- Si2OCl2 (space group C2/m, No. 12): r2SCAN+D4 magnetic moment per atom 0.00 μB/atom
- KCrSnS4 (space group P2/m, No. 10): DFT (r2SCAN) magnetic moment per atom 0.00 μB/atom
- TlNbOCl4 (space group C2): r2SCAN+rVV10 electron effective mass 1.36 m_0
- chalcopyrite CuBS2, temperature: 300: DFT-PBEsol lattice thermal conductivity enhancement on complete isotopic purification at 300 K (PBEsol) 1.5 %